Simulation summary

Within DFT (PBEsol), ZrTiSi4 in Pm is found to have a lattice constant a of 3.594 Å, a unit cell dimension b of 3.605 Å, a c lattice constant of 7.241 Å, a crystal density of 4.594 g cm⁻³, an average nearest-neighbour interatomic distance of 2.526 Å and an avg. distance from Zr to its 10 NNs of 2.780 Å.
A substitutional bismuth impurity at the selenium site (site 2 of 3) in In4SSe3 in P3m1 (8.33% Bi-doped) was studied in PBE+D3(BJ), where its lattice constant a equals 3.978 Å, its c lattice constant equals 16.85 Å, its avg. dopant–NN distance (3 neighbors) equals 2.927 Å and its change in cell volume per atom equals 1.543 %.
Li substituting for Au in CaAu2Cd in Fm-3m (1 in 16) was studied in DFT (r2SCAN), where its lattice constant a equals 6.975 Å, its avg. dopant–NN distance (8 neighbors) equals 3.077 Å and its change in cell volume per atom equals 0.325 %.
Within DFT (r2SCAN), As substituting for Sn (next to 4 Sn) in Sn2Si in Imma (1 in 20) is found to have a lattice constant a of 4.363 Å, a unit cell dimension b of 4.350 Å, a c lattice constant of 18.55 Å, an avg. dopant–NN distance (4 neighbors) of 2.691 Å and a change in cell volume per atom of -0.975 %.
Al substituting for Mo (next to 6 S) in MoSSe in P-6m2 (1 in 8) was studied in PBE+D3(BJ), where its lattice constant a equals 3.251 Å, its c lattice constant equals 12.19 Å, its avg. dopant–NN distance (6 neighbors) equals 2.417 Å and its change in cell volume per atom equals 0.841 %.
PtSiTi in F-43m was studied in DFT (PBE), where its lattice constant a equals 5.897 Å.
A substitutional nitrogen impurity at the oxygen site (next to 2 Hf) in Ba2HfO6Zr in P4/mmm (sublattice concentration 1/18) was studied in DFT (PBEsol), where its lattice constant a equals 5.899 Å, its c lattice constant equals 4.204 Å, its avg. dopant–NN distance (2 neighbors) equals 2.146 Å and its change in cell volume per atom equals 0.686 %.
P substituting for Se in BaCu2Se2 in I4/mmm (1 in 10) was studied in DFT (r2SCAN), where its lattice constant a equals 4.051 Å, its c lattice constant equals 13.05 Å, its avg. dopant–NN distance (4 neighbors) equals 2.298 Å and its change in cell volume per atom equals -0.499 %.